When Cu3Au-type Ni3Pt is calculated with GGA-PBE, the density of states N(E) averaged over approximately E_F ± 0.2 eV is 1.635 states/eV per atom, the avg. Fermi velocity v_F is 2.508 10⁵ m/s, the spin polarization near the Fermi level is -67.39 %, the arithmetic mean of the Voigt and Reuss shear moduli is 90.83 GPa, the polycrystalline Young's modulus (Hill) is 237.3 GPa and the C11 is 282.4 GPa.
We ran GGA-PBEsol on antiperovskite ClLi3O (+0.75% biaxial strain in the (111) plane) and found that its lattice parameter a is 3.857 Å, its ρ is 2.092 g/cm^3, its average distance from each atom to its closest neighbor is 2.086 Å, its shortest O–neighbor distance in the first coordination shell is 1.928 Å, its longest O–X distance (X = first-shell neighbor) is 1.928 Å and its ε_⊥ (normal to the (111) plane) is -0.309 %. As measured, unstrained ClLi3O (antiperovskite, Pm-3m) has a = 3.91 Å.
When Nb2Si4TiZr (Pmm2) is calculated with AM05 (remark: doubtful: it includes the strain energy of another functional's geometry), the formation energy is -0.54 eV atom⁻¹.
When CSiTaTi (R3m) is calculated with MACE-MPA-0 (machine-learned potential), the C44 is 54.04 GPa, the Voigt-Reuss-Hill Poisson ratio ν_VRH is 0.337, the v_L (polycrystal) is 5.462 km/s, the polycrystalline shear wave velocity is 2.707 km/s and the θ_D^el is 379.6 K.
When Co6Pd (C2/m) (-3% biaxial strain in the (100) plane, other dimensions held) is calculated with GGA-PBE, the calculated electronic band gap is 0.00 eV.
We ran EAM (force field) on L10 AuAg (P4/mmm) (-3% uniaxial strain along [100]) and found that its cell volume per atom is 16.7 Å³ per atom.
When Ag5CuGaSn (Pmm2) (at 2.5 GPa) is calculated with revPBE, the density of states N(E) averaged over approximately E_F ± 0.2 eV is 0.273 states/eV per atom.
We ran r2SCAN meta-GGA on Ba3F2Ni2O5 (I4/mmm) and found that its max. atomic spin moment m_s is 1.150 μ_B.
When S4Se2Sn3 (P-3m1) is calculated with HSE06 hybrid DFT, the calculated electronic band gap is 1.50 eV.
We ran GGA-PBE on Sr2TiRuO6 (I4/m) and found that its density of states N(E) averaged over approximately E_F ± 0.2 eV is 0.253 states/eV per atom, its spin polarization near the Fermi level is -66.32 % and its max. atomic spin moment m_s is 1.285 μ_B.
We ran GGA-PBEsol on MnHgSSe (P3m1) (at 2 GPa) and found that its calculated electronic band gap is 0.00 eV.
When Zr5CrN6 (Pmmm) is calculated with optB88-vdW, the magnetic moment is 0.21 Bohr magnetons per atom.